DFT results

Crystal	System	Theory	Remark	Result
clean TiN(100)	reaction Mo(cht)(CO)3 → C10H7MoO3* + H* (by C-H scission, on the surface's metal atoms; Mo(cht)(CO)3 = tricarbonyl(cycloheptatriene)molybdenum) at a full inhibitor layer of aniline (bound by aniline → C6H6N* + ½ H2; 4.5 per nm²), 1.78 nm² cell, gas at 10 Pa	transition-state theory on r2SCAN+rVV10	not checked against measurements; from a constrained structure, not a true saddle; other bonds change too; the final products' energy is unknown; with estimated vibrations	log10 of net reaction events per site per second at 150 °C, disregarding competing reactions -50.0; log10 of net reaction events per site per second at 250 °C, disregarding competing reactions -41.1; log10 of net reaction events per site per second at 350 °C, disregarding competing reactions -35.0
amorphous SiO2 with 4.1 OH/nm²	reaction O-H* + AlH3(NMe3) → O-AlH2(NMe3)* + H2 (AlH3(NMe3) = trihydrido(trimethylamine)aluminium) at a full inhibitor layer of (dimethylamino)trimethylsilane (bound by SiMe3(NMe2) + H* → SiC3H9* + C2H7N; 2.8 per nm²), 1.45 nm² cell, gas at 10 Pa	transition-state theory on r2SCAN+rVV10	not checked against measurements; one patch of a glass that a learned potential made; the slab has a lower form; with estimated vibrations	log10 of net reaction events per site per second at 150 °C, disregarding competing reactions -9.6; log10 of net reaction events per site per second at 250 °C, disregarding competing reactions -8.0; log10 of net reaction events per site per second at 350 °C, disregarding competing reactions -6.8
aminated m-HfO2(001) with 3.8 bridging NH2/nm² and 3.8 bridging OH/nm²	reaction Hf(NMe2)4 → HfC8H24N4(H)* (in which the surface's O-H bond parts, with what it took from the surface in brackets; Hf(NMe2)4 = tetrakis(dimethylamido)hafnium), 1.06 nm² cell, gas at 10 Pa	transition-state theory on ωB97M-V//r2SCAN+rVV10	r2SCAN+rVV10 missed its lab check on sticking probabilities; crowded by its periodic images; the slab has a lower form; with estimated vibrations	log10 of the rate constant from the adsorbed state in s⁻¹ at 250 °C 10.2
bare (110) face of tungsten	reaction C3H9Si* → CH3* + C2H6Si* at a full inhibitor layer of chlorotrimethylsilane (bound by SiMe3Cl → SiC3H9* + Cl*; 2.0 per nm²), 1.48 nm² cell	transition-state theory on r2SCAN+rVV10	this method missed its lab check on layers' densities and losses; the products may lie far above their lowest places; with estimated vibrations	lg(k_rev/s⁻¹), T = 250 °C 11.0
bare (0001) face of ruthenium	reaction C8H10N* + H2 → PhNMe2 + H* at a full inhibitor layer of N,N-dimethylaniline (bound by PhNMe2 → C8H10N* + ½ H2; 1.9 per nm²), 1.57 nm² cell	r2SCAN+rVV10	this method missed its lab check on layers' densities and losses; a lower path may exist; the saddle may be that of another motion	energy barrier with respect to the adsorbed state 0.47 eV; ΔE‡ relative to the separated reactants 0.34 eV; maximum barrier from a local minimum on the reaction path 0.93 eV
native cobalt oxide, modelled as wurtzite CoO(0001) with 5.7 bridging OH/nm²	reaction C4H9S* + H2 → BuSH + H* at a full inhibitor layer of butanethiol (bound by BuSH + OH* → C4H9S* + H2O; 5.7 per nm²), 1.40 nm² cell, gas at 10 Pa	transition-state theory on HSE06-D3(BJ)//r2SCAN+rVV10	r2SCAN+rVV10 missed its lab check on layers' densities and losses; a higher saddle may lie on the way; an unconfirmed saddle; the reference surface relaxed to a lower form; the surface rearranged as it relaxed	log10 of net reaction events per site per second at 150 °C, disregarding competing reactions -14.3; log10 of net reaction events per site per second at 250 °C, disregarding competing reactions -10.7; log10 of net reaction events per site per second at 350 °C, disregarding competing reactions -8.6; log10 of net reaction events per site per second at 450 °C, disregarding competing reactions -7.1
bare (111) face of copper	reaction Ta(NtBu)(NMe2)3 → Ta(NtBu)(NMe2)2* + NMe2* (Ta(NtBu)(NMe2)3 = (tert-butylimido)tris(dimethylamido)tantalum), 1.48 nm² cell, gas at 10 Pa	transition-state theory on rev-vdW-DF2//r2SCAN+rVV10	this method missed its lab check on sticking probabilities	log10 of the rate constant from the adsorbed state in s⁻¹ at 250 °C 7.4
non-crystalline Si3N4 with 4.3 surface NH2 and 4.3 surface NH per square nanometer	reaction N-H* + Ru(EtCp)2 → N-Ru(EtCp)* + EtCpH (Ru(EtCp)2 = bis(ethylcyclopentadienyl)ruthenium) at a full inhibitor layer of phenol (bound by phenol → C6H5O* + H*; 1.7 per nm²), less one molecule per cell,, 1.16 nm² cell	ωB97M-V//r2SCAN+rVV10	not checked against measurements; its edge-sharing tetrahedra may be unusually reactive; one patch of a glass that a learned potential made; the slab has a lower form	reaction energy to the adsorbed products, relative to the separated reactants 0.92 eV; reaction energy between isolated reactants and isolated products 2.16 eV
hydroxyl-covered wurtzite ZnO(0001) (bridging OH coverage 5.6 nm⁻²)	reaction [C6H6N]* + HfCl4 → Cl* + [C6H6N]HfCl3 at a full inhibitor layer of aniline (bound by aniline + OH* → C6H6N* + H2O; 4.9 per nm²), less one molecule per cell,, 1.44 nm² cell	r2SCAN+rVV10	not checked against measurements; the polar slab has an unscreened field	reaction energy between isolated reactants and isolated products 0.52 eV
amorphous InGaZnO4 with 6.9 OH/nm²	reaction O-H* + Ru(tmm)(CO)3 → O-Ru(CO)3(tmm·H)* (Ru(tmm)(CO)3 = tricarbonyl(trimethylenemethane)ruthenium) at a full inhibitor layer of aniline (bound by aniline + OH* → C6H6N* + H2O; 4.3 per nm²), less one molecule per cell,, 1.16 nm² cell	r2SCAN+rVV10	one patch of a glass that a learned potential made; the slab has a lower form	reacting H-C distance at the transition state 1.35 Å; reacting Ru-O distance at the transition state 2.19 Å; reacting O-H distance at the transition state 1.22 Å; reacting Ru-C distance at the transition state 3.15 Å
bare NiSi(010), in the setting Pnma, whose b is the shortest axis	reaction Mo(CO)6 → MoC5O5* + CO*, 1.13 nm² cell, gas at 10 Pa	transition-state theory on rev-vdW-DF2//r2SCAN+rVV10	this method missed its lab check on sticking probabilities; the product can fall back, so it assumes a further step that takes 1 s; the slab has a lower form	log10 of net reaction events per site per second at 150 °C, disregarding competing reactions -0.1; log10 of net reaction events per site per second at 250 °C, disregarding competing reactions -0.2; log10 of net reaction events per site per second at 350 °C, disregarding competing reactions -0.4; log10 of net reaction events per site per second at 450 °C, disregarding competing reactions -1.8
amorphous Al2O3 with 7.2 OH/nm²	reaction O-[C10H23Si]* + MoO2Cl2 → O-MoOCl2(O[C10H23Si])* at a full inhibitor layer of (dimethylamino)dimethyl(octyl)silane (bound by SiMe2(nOct)(NMe2) + H* → SiC10H23* + C2H7N; 2.7 per nm²), 1.11 nm² cell, gas at 10 Pa	transition-state theory on HSE06-D3(BJ)//r2SCAN+rVV10	not checked against measurements; an unconfirmed saddle; one patch of a glass that a learned potential made; the slab has a lower form; with estimated vibrations	log10 of the rate constant from the adsorbed state in s⁻¹ at 400 °C 0.9
Si(100)-(2×1), with one OH and one H on each dimer, and every OH on the same side of the row	reaction Si-H* + MoCl5 → Si-Cl* + MoHCl4 at a full inhibitor layer of (dimethylamino)trimethylsilane (bound by SiMe3(NMe2) + H* → SiC3H9* + C2H7N; 3.4 per nm²), 1.18 nm² cell, gas at 10 Pa	transition-state theory on r2SCAN+rVV10	not checked against measurements; from a constrained structure, not a true saddle; with estimated vibrations	Arrhenius activation energy of the reaction from the adsorbed state at 400 °C 3.84 eV; log10 of the first-order pre-exponential factor for reaction of the adsorbed species in s⁻¹ at 400 °C 12.5; log10 of the rate constant from the adsorbed state in s⁻¹ at 400 °C -16.2; log10 of the fraction of impinging molecules that react at 400 °C -28.9
bare (111) face of rhodium	full inhibitor layer of butanethiol (bound by BuSH → C4H9S* + ½ H2), 0.99 nm² cell, 7.0 molecules per nm²	r2SCAN+rVV10	-	maximum opening diameter after the weakest-bound molecule is lost 2.2 Å; surface coverage θ from the molecules' van der Waals radii 1; diameter of the largest pinhole in the layer 0.1 Å; average adsorbate height above the surface (to the top atom of each molecule) 8.0 Å
bare (110) face of molybdenum	reaction Ta(NtBu)(NMe2)3 → Ta(NtBu)(NMe2)2* + NMe2* (Ta(NtBu)(NMe2)3 = (tert-butylimido)tris(dimethylamido)tantalum) at a full inhibitor layer of butanethiol (bound by BuSH → C4H9S* + ½ H2; 5.9 per nm²), less one molecule per cell,, 1.54 nm² cell	rev-vdW-DF2//r2SCAN+rVV10	not checked against measurements; from a constrained structure, not a true saddle; its electronic state is in doubt; the inhibitors move aside, over an unknown barrier	energy barrier with respect to the adsorbed state 6.27 eV
bare Mo(110) versus α-cristobalite SiO2(101) with 4.9 Cl per nm²	initial uptake of MoCl5 with no inhibitor, precursor at 10 Pa	transition-state theory on r2SCAN+rVV10 (no better than guessing on published processes)	this method missed its lab check on sticking probabilities; first steps on ideal surfaces, not a film's selectivity; this approach missed its lab check on selectivity; uptake on Mo(110) may be too high	log10 of the uptake rate on Mo(110) over that on chlorinated cristobalite (250 °C) 15.9
bare (111) face of platinum	reaction HfCl4 → HfCl3* + Cl* at a full inhibitor layer of pyridine (bound by pyridine → C5H4N* + ½ H2; 4.2 per nm²), less one molecule per cell,, 1.67 nm² cell, gas at 10 Pa	transition-state theory on optB88-vdW//r2SCAN+rVV10	not checked against measurements; from a constrained structure, not a true saddle; the inhibitors move aside, over an unknown barrier; the top may be a constrained point on the way into the layer; with estimated vibrations	Arrhenius activation energy of the reaction from the adsorbed state at 250 °C 0.51 eV; log10 of the rate constant from the adsorbed state in s⁻¹ at 250 °C 8.6; lg(k_rev/s⁻¹), T = 250 °C 5.9; log10 of the gross forward rate per site in s⁻¹ at 250 °C, not corrected for the reverse reaction 3.6
clean c-TaN(100), distorted	reaction [C2H3O2]* + HfCl4 → Cl* + [C2H3O2]HfCl3* at a full inhibitor layer of acetic acid (bound by AcOH → C2H3O2* + ½ H2; 5.2 per nm²), 1.54 nm² cell, gas at 10 Pa	transition-state theory on rev-vdW-DF2//r2SCAN+rVV10	not checked against measurements; in the adsorbed product the ligand only bridges to the surface; its electronic state is in doubt; the ideal slab's distortion is peculiar to this cell; the product can fall back, so it assumes a further step that takes 1 s; with estimated vibrations	log10 of net reaction events per site per second at 150 °C, disregarding competing reactions -10.7; log10 of net reaction events per site per second at 250 °C, disregarding competing reactions -9.1; log10 of net reaction events per site per second at 350 °C, disregarding competing reactions -9.6
disordered RuO2 layer on Ru(0001), with 3.8 OH per nm² (a model of ruthenium's native oxide)	H2O adsorbed on a full inhibitor layer of acetic acid (bound by AcOH + OH* → C2H3O2* + H2O; 3.8 per nm²), 1.57 nm² cell	r2SCAN+rVV10	one patch of a glass that a learned potential made	shortest oxygen–ruthenium distance, from the molecule to the surface 2.10 Å; shortest hydrogen–oxygen distance, from the molecule to the surface 1.63 Å; maximum O-H bond elongation upon adsorption 4 %; Bader net charge of the adsorbate 0.13 e
amorphous MoO3, OH coverage 4.1 nm⁻² (native MoOx model)	reaction RuCp2 → C10H9Ru* + H* (by C-H scission, and then H2O leaves to the gas, taking the surface's OH with it; RuCp2 = bis(cyclopentadienyl)ruthenium), 1.46 nm² cell, gas at 10 Pa	transition-state theory on HSE06-D3(BJ)//r2SCAN+rVV10	r2SCAN+rVV10 missed its lab check on sticking probabilities; a lower path may exist; a spin crossing wasn't calculated; a structure isn't fully relaxed; from a constrained structure, not a true saddle; its electronic state is in doubt; one patch of a glass that a learned potential made; the path was followed in a higher electronic state; with estimated vibrations	lg(k_rev/s⁻¹), T = 250 °C -8.2; log10 of the fraction of impinging molecules that react at 250 °C -10.1
Si0.5Ge0.5(100) carrying OH on the Si and H on the Ge of each dimer, alternately on either side of the row	reaction MoCl5 → MoCl4* + Cl* (opening one of the surface's Si-Ge bonds), 1.22 nm² cell	r2SCAN+rVV10	one random arrangement of the alloy	Mo–Ge separation at the saddle point for the bond that forms 3.03 Å; Cl–Si separation at the saddle point for the bond that forms 2.36 Å; Mo–Cl separation at the saddle point for the bond that breaks 2.62 Å; Ge–Si separation at the saddle point for the bond that breaks 3.10 Å; minimum possible magnitude of the transition state's imaginary frequency 81 cm-1